{"compound": "glassy Ge₀.₃₃Te₀.₀₈Se₀.₅₉", "method": "r²SCAN+rVV10", "remark": "a learned potential made the glass", "electronic dielectric constant": 7.07, "static dielectric constant": 11.4}
{"compound": "glassy Hf₀.₅₉Si₀.₂₃Y₀.₁₈O₁.₉₁", "method": "r²SCAN+rVV10", "remark": "a learned potential made the glass", "electronic dielectric constant": 3.75, "static dielectric constant": 15.2}